First-principles data

1. In₄N₂PAs in No. 82, (001)-plane biaxial strain: -1.5%: GGA-PBEsol (remark: without LO-TO splitting) highest Γ-point phonon frequency 514 cm^-1
2. NiSnF₆ in No. 148: GGA-PBEsol (remark: without LO-TO splitting) highest Γ-point phonon frequency 575 cm^-1
3. Ni₂Sn₃ in No. 164: GGA-PBEsol (remark: without LO-TO splitting) highest Γ-point phonon frequency 172 cm^-1
4. HfCu2Zn in Fm-3m: PET-OMAD-S (machine-learned potential) (remark: without LO-TO splitting) highest Γ-point phonon frequency 194 cm^-1
5. Cs2SnHgCl6 in R-3, on the lattice of Cs2SnHgBr6: r²SCAN (remark: doubtful; without LO-TO splitting) highest Γ-point phonon frequency 180 cm^-1
6. AuCdAlS₃ in No. 8: HSE (remark: without LO-TO splitting) highest Γ-point phonon frequency 477 cm^-1
7. RbNaI2O6 in Pm: r²SCAN (remark: without LO-TO splitting) highest Γ-point phonon frequency 804 cm^-1
8. Ba₂CaPbTe₄ in No. 10: GGA-PBEsol (remark: without LO-TO splitting) highest Γ-point phonon frequency 166 cm^-1
9. Ga₄Sn in No. 12: GGA-PBEsol (remark: without LO-TO splitting) highest Γ-point phonon frequency 202 cm^-1
10. Zr₂N₂O in No. 139: PET-MAD-S 1.6 (machine-learned potential) (remark: without LO-TO splitting) highest Γ-point phonon frequency 729 cm^-1
11. chalcopyrite AgAlSe2 in I-42d, +2% uniaxial strain along [001], other dimensions held: GGA-PBEsol (remark: without LO-TO splitting) highest Γ-point phonon frequency 345 cm^-1
12. Ta₂V₅ in No. 139, at the lattice parameters of Ta₂Nb₅: PET-OMAD-S (machine-learned potential) (remark: without LO-TO splitting) highest Γ-point phonon frequency 180 cm^-1